DFT results

Compound & Space group & Theory & Computed energy gap [eV] & expt. \\
\hline
B-Nb2O5 & C2/c & DD-r²SCANH with spin-orbit coupling & 4.5 & Nb2O5 (U3O8 type): band gap = 3.3 eV \\
K$_4$Fe$_2$O$_5$ & P2$_1$/c & HSE06 & 4.2 & - \\
YAuIn$_2$ & I4/mmm & r²SCAN & 0.0 & - \\
ordered CdGeAs$_{0.5}$P$_{1.5}$ & C2 & r²SCAN+rVV10 & 1.0 & - \\
LaSc3Se6 & P21/m & r²SCAN & 0.7 & - \\
ordered Ba$_{0.5}$Ca$_{0.5}$TiO$_3$ & P4/mmm & r²SCANh & 3.1 & - \\
Cd$_3$I$_2$ & Fddd & r²SCAN+D4 & 1.0 & - \\
MgNiIn$_4$ & Cmcm & r²SCAN+rVV10 & 0.0 & - \\